rhombohedral Be₂CdZn₂S₅ (R3m, rhombohedral), +1% biaxial strain in the (11-20) plane
functional: M06-SX
calculated band gap: 3.27 eV

rhombohedral Cs₃Cu₃As₂ (R-3m, rhombohedral)
functional: TM
ΔHf: -0.24 eV atom⁻¹

tetragonal Zr₃RuPt₂ (P4/mmm, tetragonal)
functional: MACE-MPA-0 (machine-learned potential)
atomic volume: 18.6 Å3/atom

tetragonal Mg₄CuGa (I422, tetragonal), +1.5% biaxial strain in the (100) plane
functional: r2SCAN meta-GGA
unit cell dimension c: 5.251 Å
density ρ: 3.348 g/cc
average nearest-neighbour interatomic distance: 2.734 Å
shortest bond length from Cu to its first coordination sphere: 2.625 Å
longest center-to-vertex distance in the Cu coordination polyhedron: 2.801 Å
out-of-plane strain normal to (100): -2.001 %

tetragonal MgScHf₂N (P4/mmm, tetragonal)
functional: HSE06 hybrid DFT
wavenumber of the lowest-lying optical phonon at the Brillouin zone centre (negative if imaginary): 138.5 1/cm

YLuNb2O8 (Cm)
functional: AM05
electron effective mass m*: 1.17 mₑ

rhombohedral CsRbHCl (R3m, rhombohedral), +1.6% biaxial strain in the (0001) plane, other dimensions held
functional: WC
strain energy: 0.828 meV/atom
direction-averaged in-plane stress σip (positive for tension): 0.397 GPa

LaTiPd2 (P4/mmm)
functional: MACE-MPA-0 (machine-learned potential)
elastic constant C44: 32.14 GPa
Poisson's ratio νH in the Hill approximation: 0.342
polycrystalline P-wave velocity: 3.910 km/s
polycrystalline shear wave velocity: 1.917 km/s
elastic-constant Debye temperature TD: 237.3 K

monoclinic PbCd₂SeTe₂ (Cm, monoclinic), -0.75% uniaxial strain along [010]
functional: r2SCAN meta-GGA
longest center-to-vertex distance in the Te coordination polyhedron: 3.102 Å
average lateral strain: 0.250 %

RbKPdBr4 (Pmmm), at 6 GPa
functional: DFT (PBEsol)
remark: without LO-TO splitting
maximum zone-center phonon frequency (no LO-TO splitting): 273 1/cm

monoclinic Mg₃CdO₄ (C2/m, monoclinic)
functional: DFT (PBEsol)
wavenumber of the lowest-lying optical phonon at the Brillouin zone centre (negative if imaginary): 140.7 1/cm
mean electronic dielectric constant ε∞: 3.936
average κL at 300 K: 7.276 W/(m·K)
directionally averaged lattice thermal conductivity at 300 K without isotope scattering: 7.457 W/(m·K)
directionally averaged long-wavelength refractive index: 1.984

tetragonal MgZn₄ (I4/m, tetragonal)
functional: rMS-RPBEl
density of states N(E) averaged over approximately EF ± 0.2 eV: 0.306 states/eV per atom

Na2B2ZrO6 (R-3m)
functional: B3PW91
calculated Eg^dir: 5.450 eV

tetragonal Zr₆WPt (I4/mmm, tetragonal), at 1.5 GPa
functional: r2SCAN meta-GGA
atomic volume: 20.5 Å3/atom

tetragonal LaPdGe₂Sn (I4mm, tetragonal)
functional: DFT (PBEsol)
elastic constant C33: 129.2 GPa
elastic constant C44: 28.55 GPa
Poisson's ratio νH in the Hill approximation: 0.361
polycrystalline P-wave velocity: 4.067 km/s
polycrystalline shear wave velocity: 1.895 km/s
elastic-constant Debye temperature TD: 228.2 K

Hf2TiGeC4 (P3m1)
functional: DFT (PBEsol)
remark: doubtful
static k value: 21.3